Sr2Ca2Mg (110) in I4/mmm, 8.8 Å thick film by HSE06 (remark: doubtful) -> density of states within about 0.2 eV of the Fermi level 0.958 states/eV per atom
Ra2AuO3, (001) film, about 13 Å thick (on the ordered crystal's own axes) by HSE06 -> density of states within about 0.2 eV of the Fermi level 0.059 states/eV per atom
ZrIrP in P-62m, (10-10) surface, 11.0 Å film by r2SCAN -> density of states within about 0.2 eV of the Fermi level 0.369 states/eV per atom
PrCoGe (100) in P4/nmm, 4.1 Å thick film by BEEF-vdW -> density of states within about 0.2 eV of the Fermi level 2.133 states/eV per atom, spin polarisation near the Fermi level 90.59 %, largest spin moment on one atom 2.132 μB
Hf2IrSi2 (100) in Immm, 3.8 Å thick film by r2SCAN -> density of states within about 0.2 eV of the Fermi level 0.863 states/eV per atom
In4GaTe5 (010) in Immm, 6.1 Å thick film by PBEsol (remark: doubtful) -> density of states within about 0.2 eV of the Fermi level 0.303 states/eV per atom
NaZrS2 in R-3m by PBEsol -> density of states within about 0.2 eV of the Fermi level 0.390 states/eV per atom, mean Fermi velocity 5.184 10⁵ m/s
Sr3RhIn3Sn2 (10-10) in P-62m, 6.7 Å thick film by r2SCAN+SOC -> density of states within about 0.2 eV of the Fermi level 1.055 states/eV per atom
Ag4Cu in Cmcm by LDA -> density of states within about 0.2 eV of the Fermi level 0.258 states/eV per atom
orthorhombic RuB2 (100), 18.5 Å thick film by PBEsol -> density of states within about 0.2 eV of the Fermi level 0.246 states/eV per atom
V6Mo (11-20) in R-3, 11.1 Å thick film by PBEsol -> density of states within about 0.2 eV of the Fermi level 1.465 states/eV per atom
Ta6RhPt5 (001) in Immm, 5.9 Å thick film by SCAN+rVV10 -> density of states within about 0.2 eV of the Fermi level 0.704 states/eV per atom
MnFe4PtNi2 in Cm by HSE06 -> density of states within about 0.2 eV of the Fermi level 0.314 states/eV per atom, spin polarisation near the Fermi level -37.19 %, largest spin moment on one atom 3.986 μB
UHg2 (11-20) in P6/mmm, 7.6 Å thick film by LDA -> density of states within about 0.2 eV of the Fermi level 2.375 states/eV per atom, spin polarisation near the Fermi level 58.39 %, largest spin moment on one atom 2.555 μB
IrAuSn4, film, in (101) orientation,, approx. thickness: 11 Å, orientation: {111} (parent cubic basis), substitution: Pb for outermost Sn by rMS-RPBEl -> density of states within about 0.2 eV of the Fermi level 0.387 states/eV per atom
In3Se2S2 (001) in C2/m, 13.3 Å thick film by r2SCAN -> density of states within about 0.2 eV of the Fermi level 0.195 states/eV per atom
RuRh3, film, in (100) orientation,, about 8 Å thick, with osmium in place of the outermost ruthenium by AM05 -> density of states within about 0.2 eV of the Fermi level 1.598 states/eV per atom
Ti5Mo (001) in P-1, 19.8 Å thick film by LDA -> density of states within about 0.2 eV of the Fermi level 1.483 states/eV per atom
Hf4SnC2Se in P-6m2 by PBEsol -> density of states within about 0.2 eV of the Fermi level 0.324 states/eV per atom, shear modulus (Hill average) 104.9 GPa, Young's modulus (Hill average) 257.3 GPa, elastic constant C11 275.8 GPa, elastic constant C12 79.37 GPa, elastic constant C13 102.4 GPa
Hf2TaNbGe2 (001) in Immm, 14.7 Å thick film by HSE06 -> density of states within about 0.2 eV of the Fermi level 0.319 states/eV per atom
HfTiNi2 in R-3m by HSE06 -> density of states within about 0.2 eV of the Fermi level 0.375 states/eV per atom, mean Fermi velocity 3.354 10⁵ m/s
HfAg in P4/nmm, (001) surface, 6.5 Å film by GAM -> density of states within about 0.2 eV of the Fermi level 2.148 states/eV per atom
L12 NbIr3 (311), 4.7 Å thick film by HSE06 -> density of states within about 0.2 eV of the Fermi level 0.473 states/eV per atom
VSn in I4/mmm, (001) surface, 7.4 Å film by HSE06 (remark: doubtful) -> density of states within about 0.2 eV of the Fermi level 0.543 states/eV per atom
TiPo (10-10) in P63/mmc, 12.9 Å thick film by HSE06 -> density of states within about 0.2 eV of the Fermi level 0.308 states/eV per atom
Ni3Cu5In4 in P-3m1, (10-10) surface, 3.7 Å film by PBEsol -> density of states within about 0.2 eV of the Fermi level 0.397 states/eV per atom
Mg4RhAu2Ag in R-3m by LDA -> density of states within about 0.2 eV of the Fermi level 0.330 states/eV per atom
Cr4N (010) in Fdd2, 4.6 Å thick film by PBEsol (remark: doubtful) -> density of states within about 0.2 eV of the Fermi level 0.586 states/eV per atom, spin polarisation near the Fermi level 7.02 %
NiCu4 (101) in I4/mmm, 9.9 Å thick film by PBEsol -> density of states within about 0.2 eV of the Fermi level 0.617 states/eV per atom
Sc5Bi4Se, (001) film, about 15 Å thick (on the ordered crystal's own axes), with As for the outermost Bi by PBEsol -> density of states within about 0.2 eV of the Fermi level 0.319 states/eV per atom
BaZnAlSi2 (100) in I-4m2, 4.4 Å thick film by r2SCAN+SOC -> density of states within about 0.2 eV of the Fermi level 0.778 states/eV per atom
B2 GdAl in Pm-3m, (110) surface, 5.1 Å film by HSE06 -> density of states within about 0.2 eV of the Fermi level 0.580 states/eV per atom, spin polarisation near the Fermi level 12.38 %, largest spin moment on one atom 7.073 μB